## bare cubic TaN(100), distorted, reaction Si(nPr)(OMe)3 → C6H15O3Si* + H* (by C-H scission, with the H going to the surface's N; Si(nPr)(OMe)3 = trimethoxy(propyl)silane), 1.54 nm² cell
rev-vdW-DF2//r2SCAN+rVV10 results
remark: r2SCAN+rVV10 missed its lab check on barriers; a structure isn't fully relaxed; its electronic state is in doubt; the ideal slab's distortion is peculiar to this cell
reaction barrier from the adsorbed state: 1.62 eV
transition-state level, with the zero of energy at the separated reactants: -1.20 eV

## α-cristobalite SiO2(101) surface with 4.9 NH2 groups per nm², reaction Ru(tmm)(CO)3 → Ru(tmm)(CO)2* + CO (Ru(tmm)(CO)3 = tricarbonyl(trimethylenemethane)ruthenium), 1.63 nm² cell
HSE06-D3(BJ)//r2SCAN+rVV10 results
remark: r2SCAN+rVV10 missed its lab check on barriers; a lower path may exist; the slab has a lower form; the surface is metastable, as it has a lower form
reaction barrier from the adsorbed state: 1.64 eV
transition-state level, with the zero of energy at the separated reactants: 1.03 eV

## bare tungsten(110), dimethylbis(methylcyclopentadienyl)hafnium adsorbed on a full inhibitor layer of acetic acid (bound by AcOH → C2H3O2* + ½ H2; 7.4 per nm²), less one molecule per cell,, 1.48 nm² cell
r2SCAN+rVV10 results
remark: not checked against measurements; its electronic state is in doubt
molecular adsorption energy (negative if bound): -0.46 eV

## a-Si3N4 with 4.3 NH2/nm² and 4.3 NH/nm², reaction [C6H5O]* + Hf(NMe2)4 → NMe2* + [C6H5O]Hf(NMe2)3 (Hf(NMe2)4 = tetrakis(dimethylamido)hafnium) at a full inhibitor layer of phenol (bound by phenol → C6H5O* + H*; 1.7 per nm²), 1.16 nm² cell, gas at 10 Pa
transition-state theory on optB88-vdW//r2SCAN+rVV10 results
remark: not checked against measurements; from a constrained structure, not a true saddle; its edge-sharing tetrahedra may be unusually reactive; one patch of a glass that a learned potential made; the slab has a lower form; with estimated vibrations
decadic logarithm of the rate coefficient in s⁻¹ for reaction out of the adsorbed state at 250 °C: -8.8

## bare ruthenium(0001), reaction Hf(NMe2)4 → Hf(NMe2)3* + NMe2* (Hf(NMe2)4 = tetrakis(dimethylamido)hafnium) at a full inhibitor layer of (dimethylamino)dimethyl(octyl)silane (bound by SiMe2(nOct)(NMe2) → SiC12H28N* + ½ H2; 1.9 per nm²), less one molecule per cell,, 1.57 nm² cell, gas at 10 Pa
transition-state theory on rev-vdW-DF2//r2SCAN+rVV10 results
remark: not checked against measurements; the reference layer relaxed to a lower form; with estimated vibrations
decadic logarithm of the rate coefficient in s⁻¹ for reaction out of the adsorbed state at 250 °C: -7.3

## TiN (100), bare, reaction [C6H6N]* + ZrCp(NMe2)3 → NMe2* + [C6H6N]Zr(C5H5)(NMe2)2* (ZrCp(NMe2)3 = (cyclopentadienyl)tris(dimethylamido)zirconium) at a full inhibitor layer of aniline (bound by aniline → C6H6N* + ½ H2; 4.5 per nm²), less one molecule per cell,, 1.78 nm² cell, gas at 10 Pa
transition-state theory on r2SCAN+rVV10 results
remark: not checked against measurements; with estimated vibrations
log10 of the forward prefactor in s⁻¹ at 250 °C, with the adsorbed state as the initial state: 8.1
decadic logarithm of the rate coefficient in s⁻¹ for reaction out of the adsorbed state at 250 °C: -11.6

## bare a-Al2O3, reaction [C6H6N]* + Ru(tmm)(CO)3 → [C6H6N]Ru(tmm)(CO)2* + CO (Ru(tmm)(CO)3 = tricarbonyl(trimethylenemethane)ruthenium) at a full inhibitor layer of aniline (bound by aniline → C6H6N* + H*; 2.7 per nm²), 1.11 nm² cell
HSE06-D3(BJ)//r2SCAN+rVV10 results
remark: not checked against measurements; an unconfirmed saddle; one patch of a glass that a learned potential made
transition-state level, with the zero of energy at the separated reactants: 1.20 eV
reaction barrier from the adsorbed state: 2.28 eV

## OH-terminated amorphous HfO2 (6.7 OH nm⁻²), reaction [C2H3O2]* + HfCpCl3 → Cl* + [C2H3O2]Hf(C5H5)Cl2* (HfCpCl3 = trichloro(cyclopentadienyl)hafnium) at a full inhibitor layer of acetic acid (bound by AcOH + OH* → C2H3O2* + H2O; 6.7 per nm²), less one molecule per cell,, 1.19 nm² cell
r2SCAN+rVV10 results
remark: an unconfirmed saddle; one patch of a glass that a learned potential made; other bonds change too
QTAIM charge of the reacting O atom at the transition state: -1.32 e
QTAIM charge of the reacting Cl atom at the transition state: -0.71 e

## bare copper(111), reaction HfCl4 → HfCl3* + Cl* at a full inhibitor layer of FC6H4NH2 (bound by FC6H4NH2 → C6H5NF* + ½ H2; 5.4 per nm²), less one molecule per cell,, 1.48 nm² cell
optB88-vdW//r2SCAN+rVV10 results
remark: not checked against measurements; the inhibitors move aside, over an unknown barrier
reaction energy before product desorption, relative to the separated reactants: 0.34 eV

## w-CoO(0001) with a bridging OH density of 5.7 × 10¹⁴ cm⁻² (Co native oxide model), reaction C4H9S* + H2O → BuSH + OH* at a full inhibitor layer of butanethiol (bound by BuSH + OH* → C4H9S* + H2O; 5.7 per nm²), 1.40 nm² cell, gas at 10 Pa
transition-state theory on optB88-vdW//r2SCAN+rVV10 results
remark: r2SCAN+rVV10 missed its lab check on layers' densities and losses; includes a rearrangement of the surface; may be too slow, as its settled product isn't used; this method nearly closes the oxide's gap
Arrhenius activation energy of the surface reaction starting from the adsorbed state at 250 °C: 0.16 eV
decadic logarithm of the rate coefficient in s⁻¹ for reaction out of the adsorbed state at 250 °C: 11.4

## bare β-Mo2N(001), tetrakis(dimethylamido)hafnium adsorbed, 1.44 nm² cell, gas at 10 Pa
transition-state theory on optB88-vdW//r2SCAN+rVV10 results
remark: not checked against measurements; its electronic state is in doubt; r2SCAN+rVV10's magnetism here may be an artefact; the slab has a lower form
log10(equilibrium coverage) of the molecularly adsorbed species at 250 °C, as a fraction of sites and with reactions neglected: 0.0

## Si(100)-(2×1), with one H on each dimer atom, reaction C4H10O3P* + H2O → BuPO3H2 + OH* at a full inhibitor layer of butylphosphonic acid (bound by BuPO3H2 + H* → PC4H10O3* + H2; 5.1 per nm²), 1.18 nm² cell
rev-vdW-DF2//r2SCAN+rVV10 results
remark: r2SCAN+rVV10 missed its lab check on layers' densities and losses
reaction barrier from the adsorbed state: 0.94 eV
transition-state level, with the zero of energy at the separated reactants: 0.58 eV
reaction energy before product desorption, relative to the separated reactants: -0.65 eV
ΔE_rxn (separated reactants → separated products): 0.55 eV
ΔE_des (gaseous product): 1.20 eV

## disordered RuO2 layer on Ru(0001), with 3.8 OH per nm² (a model of ruthenium's native oxide), reaction MoCl5 → MoCl4* + Cl* at a full inhibitor layer of aniline (bound by aniline + OH* → C6H6N* + H2O; 3.8 per nm²), less one molecule per cell,, 1.57 nm² cell
optB88-vdW//r2SCAN+rVV10 results
remark: not checked against measurements; from a constrained structure, not a true saddle; its electronic state is in doubt; one patch of a glass that a learned potential made
transition-state level, with the zero of energy at the separated reactants: -2.31 eV
ΔE‡ shift of the TS level by the inhibitor (inhibited − uninhibited, best site on each): -0.32 eV

## bare Mo(110) versus α-cristobalite SiO2(101) with 4.9 Cl per nm², initial uptake of bis(ethylbenzene)molybdenum with no inhibitor, precursor at 10 Pa
transition-state theory on rev-vdW-DF2//r2SCAN+rVV10 (no better than guessing on published processes) results
remark: this method missed its lab check on sticking probabilities; first steps on ideal surfaces, not a film's selectivity; this approach missed its lab check on selectivity; uptake on Mo(110) may be too high; uptake on chlorinated cristobalite is rough
log10 of the uptake rate on Mo(110) over that on chlorinated cristobalite (150 °C): 29.8
log10 of the uptake rate on Mo(110) over that on chlorinated cristobalite (250 °C): 25.0
log10 of the uptake rate on Mo(110) over that on chlorinated cristobalite (350 °C): 21.7

## bare molybdenum(110), reaction MoF6 → MoF5* + F* at a full inhibitor layer of butanethiol (bound by BuSH → C4H9S* + ½ H2; 5.9 per nm²), 1.54 nm² cell, gas at 10 Pa
transition-state theory on optB88-vdW//r2SCAN+rVV10 results
remark: not checked against measurements; each molecule is taken to wait as the bound ion; from a constrained structure, not a true saddle; the adsorbed precursor is ionized, so this holds only at about one per cell; the inhibitors move aside, over an unknown barrier; the product can fall back, so it assumes a further step that takes 1 s; the top may be a constrained point on the way into the layer; with estimated vibrations
lg(r_net / s⁻¹) per site, competing pathways excluded, T = 250 °C: -6.2
lg(r_net / s⁻¹) per site, competing pathways excluded, T = 400 °C: -6.6
lg(r_net / s⁻¹) per site, competing pathways excluded, T = 550 °C: -7.6

## OH-terminated 4H-SiC(0001) (one OH per surface Si atom), reaction O-H* + RuCp2 → O-Ru(C5H5)* + CpH (RuCp2 = bis(cyclopentadienyl)ruthenium), 0.98 nm² cell, gas at 10 Pa
transition-state theory on rev-vdW-DF2//r2SCAN+rVV10 results
remark: this method missed its lab check on sticking probabilities; a lower path may exist; on the hexagonally stacked one of this polytype's two terraces
Arrhenius activation energy of the surface reaction starting from the adsorbed state at 250 °C: 2.89 eV
decadic logarithm of the rate coefficient in s⁻¹ for reaction out of the adsorbed state at 250 °C: -15.4
log10 of the backward rate constant (s⁻¹) at 250 °C: -0.5
lg of the reactive collision probability at the surface at 250 °C: -28.4